First-principles data

Crystal	Space group	Theory	Result
NaLiTlBr3	P21/m	r2SCAN+rVV10	Li–Br nearest-neighbor distance 2.46 Å; Na–Br nearest-neighbor distance 2.88 Å; Tl–Br nearest-neighbor distance 3.20 Å
Cu3Se2Cl2	No. 10	DFT-r2SCAN	Cu–Cl nearest-neighbor distance 2.29 Å; Cu–Se nearest-neighbor distance 2.34 Å